Formula & Case & Theory & Remark & E$_{f}$ (q = +2) [eV] \\
\hline
an O vacancy near the interface of amorphous HfO2 on amorphous Al2O3 & 5.2 Å into the amorphous HfO2 from interface 2, at a site bonded to 4 Hf, Fermi level at the VBM of amorphous HfO2, against O2 molecules & DFT (r2SCAN) & one site in one model; a lower structure may be missing; not checked against measurements & 0.60 \\